Formula; Symmetry; Case; Functional; Remark; Result
W-Ir compound WIr₄; I4/m; -; DFT (PBEsol); -; N(E) within ~0.2 eV of EF 0.830 states/eV per atom
AlB2-type molybdenum diboride; -; ε_[11̄00] = +0.5%, uniaxial; DFT (PBEsol); -; "N(E) within ~0.2 eV of EF 0.485 states/eV per atom; average electron speed at the Fermi level 6.542 10⁵ m/s; total energy per atom referenced to zero strain 0.295 meV/atom; uniaxial stress (tension positive) 2.382 GPa"
Mg₂Ge₂Se₃Te₃; Cm; +2% biaxial (001) strain at constant perpendicular cell length; r2SCAN+rVV10; -; "N(E) within ~0.2 eV of EF 0.083 states/eV per atom; total energy per atom referenced to zero strain 5.547 meV/atom; ⟨σ∥⟩ (tension positive) 1.654 GPa"
YPt₂B₂C (yttrium platinum borocarbide); I4/mmm; ε = +2% along [001], all other strain components zero; mBEEF; -; N(E) within ~0.2 eV of EF 0.340 states/eV per atom
PtGe₄S₂Te₃; Cm; -; r2SCAN meta-GGA; -; N(E) within ~0.2 eV of EF 0.433 states/eV per atom
Ba-Y-Hg compound BaY₂Hg₄; Immm; -; DFT (PBEsol); -; N(E) within ~0.2 eV of EF 0.745 states/eV per atom
scandium iron gallium germanide (Sc₃FeGa₃Ge₂); P6̄2m; ε_biax = +2% in the (101̄0) plane; r2SCAN meta-GGA; -; "N(E) within ~0.2 eV of EF 0.246 states/eV per atom; total energy per atom referenced to zero strain 8.590 meV/atom; ⟨σ∥⟩ (tension positive) 3.921 GPa"
hafnium zirconium rhodium antimonide (Hf₃Zr₃RhSb₂); P6̄2m; -; DFT (PBEsol); -; N(E) within ~0.2 eV of EF 0.714 states/eV per atom
TaSe₂ (tantalum(IV) selenide); R3̄m; -; optB88-vdW; -; "N(E) within ~0.2 eV of EF 0.568 states/eV per atom; average electron speed at the Fermi level 4.726 10⁵ m/s"
magnesium scandium platinum silicide (MgScPt₄Si₂); Amm2; -; LAK; -; N(E) within ~0.2 eV of EF 0.286 states/eV per atom
PdIn5; P4/mmm; -; WC; -; N(E) within ~0.2 eV of EF 0.384 states/eV per atom
Mo3Pd; Pm-3n; on the lattice of Nb3Pd; DFT-LDA; -; N(E) within ~0.2 eV of EF 1.229 states/eV per atom
W-Cu compound WCu₄; I4/m; -; DFT (PBEsol); -; "N(E) within ~0.2 eV of EF 0.719 states/eV per atom; polycrystalline shear modulus in the Voigt-Reuss-Hill approximation 38.29 GPa; E_Hill 108.0 GPa; elastic constant C11 263.0 GPa; elastic constant C12 170.4 GPa; elastic constant C13 167.3 GPa"
TiNiFe₂Ir₂Al₂; P4̄m2; -; rSCAN; not the ground state; "N(E) within ~0.2 eV of EF 0.589 states/eV per atom; spin polarisation of the electronic states near the Fermi level -45.36 %; highest spin magnetic moment among all atomic sites 2.454 Bohr magnetons"
Ba-Ni-Ga compound BaNi₂Ga₅; Immm; -; vdW-DF-cx; -; N(E) within ~0.2 eV of EF 0.332 states/eV per atom
Lu-Pt-Pd compound Lu₂Pt₃Pd₃; Pmmm; -; TM; -; N(E) within ~0.2 eV of EF 0.757 states/eV per atom
Mg-Pd-Zn compound Mg₄Pd₃Zn; R3̄m; -; DFT (PBEsol); -; N(E) within ~0.2 eV of EF 0.349 states/eV per atom
La-Zn compound LaZn₅; F4̄3m; -; r2SCAN+SOC; -; N(E) within ~0.2 eV of EF 0.399 states/eV per atom
strontium cobalt palladium germanide (Sr₂CoPd₃Ge₄); P4̄m2; -; MS-PBEl; -; "N(E) within ~0.2 eV of EF 0.479 states/eV per atom; spin polarisation of the electronic states near the Fermi level -4.95 %; highest spin magnetic moment among all atomic sites 1.367 Bohr magnetons"
V-Mo-Fe compound V₆MoFe; P4/mmm; +2.4% biaxial (001) strain at constant perpendicular cell length; DFT (PBEsol); -; "N(E) within ~0.2 eV of EF 1.058 states/eV per atom; total energy per atom referenced to zero strain 21.88 meV/atom; ⟨σ∥⟩ (tension positive) 10.99 GPa"
potassium ruthenium oxide (KRuO₃); R3̄; -; optB86b-vdW; doubtful: the average over energy may be far from the value at the Fermi level itself, and can even change the other way; N(E) within ~0.2 eV of EF 0.492 states/eV per atom
Cu-Ni-Sn compound Cu₂NiSn; P4/mmm; -; DFT (PBEsol); -; "N(E) within ~0.2 eV of EF 0.446 states/eV per atom; average electron speed at the Fermi level 7.002 10⁵ m/s; polycrystalline shear modulus in the Voigt-Reuss-Hill approximation 53.76 GPa; E_Hill 144.3 GPa; elastic constant C11 200.6 GPa; elastic constant C12 146.5 GPa"
zirconium titanium selenide (ZrTiSe₄); P2/m; ε_biax = -2% in the (001) plane; rVV10; -; "N(E) within ~0.2 eV of EF 0.226 states/eV per atom; total energy per atom referenced to zero strain 5.138 meV/atom; ⟨σ∥⟩ (tension positive) -1.799 GPa"
titanium iron silicide (TiFeSi₂); Fm3̄m; at the lattice parameters of MnFeSi₂; DFT (PBEsol); -; "N(E) within ~0.2 eV of EF 0.851 states/eV per atom; average electron speed at the Fermi level 2.781 10⁵ m/s; spin polarisation of the electronic states near the Fermi level 62.36 %; polycrystalline shear modulus in the Voigt-Reuss-Hill approximation 25.18 GPa; elastic constant C11 355.5 GPa; elastic constant C12 330.2 GPa"
rubidium hafnium bromide (RbHfBr₃); P6₃/mmc; -; r2SCAN meta-GGA; -; N(E) within ~0.2 eV of EF 0.415 states/eV per atom
Ir-Pt-Ni-Al compound IrPtNi₂Al₄; I4mm; -; r2SCAN meta-GGA; -; "N(E) within ~0.2 eV of EF 0.435 states/eV per atom; polycrystalline shear modulus in the Voigt-Reuss-Hill approximation 64.81 GPa; E_Hill 175.2 GPa; elastic constant C11 312.9 GPa; elastic constant C12 101.1 GPa; elastic constant C13 180.9 GPa"
ZrSeTe; C2/m; ε_[010] = +0.8%, uniaxial; rev-vdW-DF2; -; "N(E) within ~0.2 eV of EF 0.172 states/eV per atom; total energy per atom referenced to zero strain 0.347 meV/atom; uniaxial stress (tension positive) 0.587 GPa"
Pd-Au-Cu-Sn compound Pd₄AuCuSn₂; Pmmm; -4.5% biaxial (001) strain at constant perpendicular cell length; SOGGA11; -; "N(E) within ~0.2 eV of EF 0.536 states/eV per atom; total energy per atom referenced to zero strain 74.43 meV/atom; ⟨σ∥⟩ (tension positive) -17.62 GPa"
Ta-Pd-In compound TaPd₂In; P4/mmm; at the lattice parameters of ZrPd₂In; DFT (PBEsol); -; "N(E) within ~0.2 eV of EF 0.799 states/eV per atom; average electron speed at the Fermi level 2.963 10⁵ m/s; elastic constant C11 126.9 GPa; elastic constant C12 140.4 GPa; elastic constant C13 91.12 GPa; elastic constant C33 135.0 GPa"
K-Al compound KAl₆; Pm3̄m; -; r2SCAN+D3(BJ); -; N(E) within ~0.2 eV of EF 0.548 states/eV per atom
SrLaZn2Si2; P-3m1; -; WC; -; N(E) within ~0.2 eV of EF 0.419 states/eV per atom
niobium nickel silicide (NbNiSi₃); Cmmm; ε_[001] = +0.8%, uniaxial; DFT-LDA; -; N(E) within ~0.2 eV of EF 0.502 states/eV per atom